CaLuS2 (space group P4/mmm) by DFT-PBEsol => bulk elastic modulus 87 GPa
tetragonal CuInSn (space group No. 129) by PET-OMat-S (machine-learned potential) => bulk elastic modulus 57 GPa